LaZnSi3 (I-4m2) by HSE -> formation energy -0.24 eV per atom
scandium hafnium nitride ScHfN2 (R-3m, No. 166) by PET-MAD-S 1.6 (machine-learned potential) -> formation energy -2.14 eV per atom
Be2Zn3CdS4Te2 (P1, No. 1) by LDA (remark: doubtful: it includes the strain energy of another functional's geometry) -> formation energy -0.68 eV per atom
lead copper oxide Pb2CuO4 (I4/mmm, No. 139) by optB86b-vdW -> formation energy -0.97 eV per atom
In2Ga2PSbAs2 (Pm, No. 6) by AM05 -> formation energy -0.19 eV per atom
Mg4ZnS4Te (Imm2, No. 44) by GGA-PBEsol -> formation energy -1.14 eV per atom
strontium platinum oxide Sr3PtO4 (I4/mmm, No. 139) by WC (remark: doubtful: it includes the strain energy of another functional's geometry) -> formation energy -2.20 eV per atom
intermetallic RbBaBi (P6_3/mmc, No. 194) by optB88-vdW -> formation energy -0.84 eV per atom
tantalum hafnium niobium carbide Ta2HfNbC2 (P-1, No. 2) by GGA-PBEsol -> formation energy -0.63 eV per atom
LiSe8 (C2) by HSE -> formation energy -0.07 eV per atom
Ti4Ni4In2SbP (I-4) by r2SCAN+rVV10 -> formation energy -0.60 eV per atom
cesium potassium silver antimonide CsKAgSb (P2_1/m, No. 11) by r²SCAN -> formation energy -0.51 eV per atom
cesium scandium oxide CsScO2 (P4/nmm, No. 129) by LAK -> formation energy -2.95 eV per atom
intermetallic Y2PdNiAl4 (Amm2, No. 38) by AM05 (remark: doubtful: it includes the strain energy of another functional's geometry) -> formation energy -0.71 eV per atom
CuSbTe2 (copper antimony ditelluride) (Pnma, No. 62) by PBEsol+D3(BJ) (remark: doubtful: it includes the strain energy of another functional's geometry) -> formation energy 0.13 eV per atom
WPtHg (P4/nmm) by vdW-DF3-opt1 -> formation energy -0.05 eV per atom
Sc2FeCuCo4C2 (I4/mmm, No. 139) by LDA (remark: doubtful: it includes the strain energy of another functional's geometry) -> formation energy -0.30 eV per atom
LaYO2Te (I4mm) by SCAN+rVV10 -> formation energy -3.34 eV per atom
intermetallic Mg4CuAg (P4/mmm, No. 123) by HSE -> formation energy -0.11 eV per atom
barium yttrium palladium phosphide BaYPd2P2 (P-3m1, No. 164) by LDA -> formation energy -1.20 eV per atom
SbAsTeSe2 (Cm) by rVV10 -> formation energy -0.13 eV per atom
Pt4SO3 (I-42m, No. 121) by RPA@r2SCAN -> formation energy -0.35 eV per atom
YTeO (Cmce) by LDA (remark: doubtful: it includes the strain energy of another functional's geometry) -> formation energy -2.49 eV per atom
wolframite-type gallium niobate by HSE (remark: doubtful: it includes the strain energy of another functional's geometry) -> formation energy -2.47 eV per atom